Computed values

With r2SCAN, we obtain for BaGa3AlThN6 [P1, no. 1] a bulk elastic modulus of 141 GPa. Calculations on Ta9VO25 [I-4, no. 82] with HSE06 yield a net magnetization of 0.0 μ_B/atom. With r2SCAN, we obtain for ordered Cs0.75Na0.25AlO2 [P-1, no. 2] a theoretical density of 3.85 g/cm³, a decomposition energy (negative if stable) of 85 meV atom⁻¹ and an E_coh per atom of 5.21 eV per atom. Calculations on the (001) Nb3W surface [Cmme, no. 67] with r2SCAN yield a surface energy σ of 2.2 J/m². Calculations on ordered NaBa0.8Sr0.2MgGaSe4 [I-4, no. 82] with r2SCAN yield a net magnetization of 0.0 μ_B/atom. With r2SCAN+rVV10, we obtain for Sn(TeO3)2 [P21/c, no. 14] a cell volume per atom of 16 Å³ per atom. Calculations on the (102) LaRhPdSn2 surface [P21/m, no. 11] with r2SCAN yield an electron work function of 4.1 eV. Calculations on V2RhIr [Amm2, no. 38] (start: r²SCAN) with G₀W₀@r2SCAN yield a G0W0 electron lifetime at 2 eV of 3.8 fs, a G₀W₀ IMFP for 2 eV electrons of 1.0 nm, an inelastic lifetime τ of 2 eV holes in the G0W0 approximation of 7.9 fs, an inelastic scattering length of holes at 2 eV in the G0W0 approximation of 3.2 nm and a G₀W₀ IMFP for 5 eV electrons of 1.0 nm. Calculations on Pb4TiSn2TeO13 [P21, no. 4] (temperature: 300) with r2SCAN yield a max. principal κL (300 K, BTE, r2SCAN) of 0.97 W/mK, an isotopically pure average lattice thermal conductivity at 300 K (r2SCAN, BTE) of 0.88 W/mK, a four-phonon (4ph) share of scattering among the phonons responsible for heat transport at 300 K from the Peierls–Boltzmann equation in r2SCAN of 17.8 %, a cutoff MFP giving half of the total lattice thermal conductivity at 300 K by the BTE with the r2SCAN meta-GGA of 0.9 nm, a r2SCAN phonon thermal conductivity in the a direction at 300 K from Boltzmann transport theory of 0.79 W/mK and a component of the lattice thermal conductivity tensor along b at 300 K (DFT-r2SCAN, BTE) of 0.90 W/mK. Calculations on Ta2AuC [P63/mmc, no. 194] with PBEsol yield a modulus of elasticity in shear of 96 GPa and an elastic modulus of 253 GPa. Calculations on K3V5O14 [P-1] (temperature: 300) with r2SCAN+rVV10 yield a κph ∥ c (300 K, BTE, r2SCAN) of 0.79 W/mK. Calculations on Nb2CH [P3m1, no. 156] (spin-orbit: if heavy) with r2SCAN yield a lowest principal value of ρe-ph at 300 K from r2SCAN with any correction for spin-orbit interaction of 10.83 μΩ cm, a ratio of worst-direction to best-direction resistivity in r2SCAN, after any SOC correction of 1.01, a Ziman resistivity ρe-ph at T = 77 K (r²SCAN plus SOC correction, if any) of 1.03 μΩ cm, a temperature coefficient of the phonon-limited resistivity at 300 K (r2SCAN, with any spin-orbit correction) of 0.431 % per K, a Drude momentum relaxation time of electrons at 300 K in r2SCAN, with any spin-orbit coupling correction included of 14.7 fs and an unscreened plasma frequency (r2SCAN, spin-orbit corrected where applicable) of 5.53 eV. With TASK, we obtain for HgZnSnS4 [I-4, no. 82] a calculated Eg,dir^TASK − Eg,fund^TASK of 0.00 eV. Calculations on GeB4O8 [C2, no. 5] with r2SCAN yield a calculated electronic band gap of 6.2 eV. With r2SCAN, we obtain for the (2-1-14) BiScTeO6 surface [P-31c, no. 163] a surface energy σ of 1.0 J/m². With r2SCAN, we obtain for Ca3LaO4 [R-3m, no. 166] an absolute reflectance anisotropy between polarizations at 633 nm of 25 points, a mean interband contribution to Im ε between 800 and 2500 nm of 0.4, an average 700–1350 nm optical absorption per particle volume for a small spherical nanoparticle in water of 25.3 μm² per μm³ and an average 400–700 nm optical absorption per particle volume for a small spherical nanoparticle in water of 11.5 μm² per μm³. Calculations on YWB4 [Pbam, no. 55] with r2SCAN+rVV10, without spin-orbit coupling, at 300 K yield a DOS effective mass of electrons mde of 1.62 m_e and a DOS effective mass md* for holes of 1.17 m_e. With Boltzmann equation in r2SCAN, we obtain for CaGeO3 [I41/a, no. 88] a relative coherence contribution to the lattice thermal conductivity at 300 K (BTE, r2SCAN) of 17.42 % and an average relative linewidth ⟨Γ/ω⟩ at 300 K from the r2SCAN phonon Boltzmann equation of 1.42 %. With r2SCAN, we obtain for Re8CuAl5 [P4/mmm, no. 123] a modulus of elasticity in shear of 140 GPa and an elastic modulus of 353 GPa. Calculations on Sc2W3O12 [Pbcn] with r2SCAN (remark: without LO-TO splitting) yield a highest-frequency Γ mode without LO–TO splitting of 1031 cm⁻¹. Calculations on Sr2MnTiO6 [Fm-3m, no. 225] with r2SCAN+U yield a theoretical density of 5.44 g/cm³. Calculations on rutile GeO2 with r2SCAN yield an electron Fröhlich coupling constant α of 1.13, a large-polaron binding energy Ep (electrons) of 98.9 meV, a mp* (large electron polaron) of 0.328 m_e, a Fröhlich hole–LO-phonon coupling constant α of 2.52, a binding energy of the large hole polaron of 226.4 meV and a phonon-renormalized hole mass (Fröhlich polaron) of 2.280 m_e. Calculations on Rb7Th2PSe10 [Cm] with r2SCAN+rVV10 yield a theoretical density of 4.53 g/cm³, a decomposition energy (negative if stable) of 60 meV atom⁻¹ and an E_coh per atom of 3.91 eV per atom. With r2SCAN+U, we obtain for Ti3WO8 [P2/m, no. 10] a theoretical density of 5.87 g/cm³.